Calculated properties

formula  system  theory  remark  vertical ionization energy from occupied level 2 (counted from the HOMO, degenerate levels as one) [eV]  vertical ionization energy from occupied level 3 (counted from the HOMO, degenerate levels as one) [eV]  vertical ionization energy from occupied level 4 (counted from the HOMO, degenerate levels as one) [eV]  vertical ionization energy from occupied level 5 (counted from the HOMO, degenerate levels as one) [eV]  vertical ionization energy from occupied level 6 (counted from the HOMO, degenerate levels as one) [eV]  vertical ionization energy from occupied level 7 (counted from the HOMO, degenerate levels as one) [eV]
gaseous GaF3  name: gallium trifluoride  G0W0@ωB97X-D3(BJ)//ωB97X-D3(BJ)  not checked against measurements  15.4  16.1  16.6  18.3  29.3  36.9